Calculations on Rb2LiVO4 (Cmc21) with DFT (r2SCAN) yield a ρ of 3.61 g/cm3, a formation energy ΔE_cp relative to the most competing phases of -21 meV per atom and an atomisation energy per atom of 4.83 eV per atom. With DFT (r2SCAN), we obtain for tetragonal yttrium digermanate a ρ of 5.02 g/cm3, a formation energy ΔE_cp relative to the most competing phases of 8 meV per atom and an atomisation energy per atom of 6.11 eV per atom. With DFT (r2SCAN), we obtain for WAlB (tungsten aluminium boride) (Cmcm) a ρ of 10.64 g/cm3, a formation energy ΔE_cp relative to the most competing phases of -20 meV per atom, an atomisation energy per atom of 6.24 eV per atom and a N(E_F) of 0.19 per eV per atom. With r²SCAN+rVV10, we obtain for HgGaSbTe (R3m) a ρ of 6.87 g/cm3, a formation energy ΔE_cp relative to the most competing phases of 28 meV per atom and an atomisation energy per atom of 2.43 eV per atom. Calculations on KTa2Nb2O6 (P4/mmm) with DFT (r2SCAN) yield a ρ of 8.07 g/cm3, a formation energy ΔE_cp relative to the most competing phases of 9 meV per atom, an atomisation energy per atom of 6.77 eV per atom and a N(E_F) of 0.20 per eV per atom. With DFT (r2SCAN), we obtain for RbCO2N6 (P-1) a ρ of 2.50 g/cm3, a formation energy ΔE_cp relative to the most competing phases of 685 meV per atom and an atomisation energy per atom of 4.28 eV per atom. With DFT (r2SCAN), we obtain for Sr9Ca17ZnO27 (R3m) a ρ of 4.10 g/cm3, a formation energy ΔE_cp relative to the most competing phases of 44 meV per atom and an atomisation energy per atom of 5.44 eV per atom. With DFT (r2SCAN), we obtain for W3Ga2 (P4/mbm) a ρ of 15.22 g/cm3, an atomisation energy per atom of 5.60 eV per atom and a N(E_F) of 0.524 per eV per atom. With DFT (r2SCAN), we obtain for Cu4Se5S (Pmmn) a ρ of 5.86 g/cm3, a formation energy ΔE_cp relative to the most competing phases of 71 meV per atom, an atomisation energy per atom of 3.23 eV per atom and a N(E_F) of 0.64 per eV per atom. Calculations on MgGa2GeN4 (I-42m) with DFT (r2SCAN) yield a ρ of 5.25 g/cm3, a formation energy ΔE_cp relative to the most competing phases of 23 meV per atom and an atomisation energy per atom of 4.45 eV per atom. With DFT (r2SCAN), we obtain for Tb11Ni4In9 (Cmmm) a ρ of 8.83 g/cm3, a formation energy ΔE_cp relative to the most competing phases of -7 meV per atom and a N(E_F) of 0.50 per eV per atom. With r²SCAN+rVV10, we obtain for Sc2In4O9 (P-3c1) a ρ of 6.23 g/cm3, a formation energy ΔE_cp relative to the most competing phases of 37 meV per atom and an atomisation energy per atom of 5.52 eV per atom.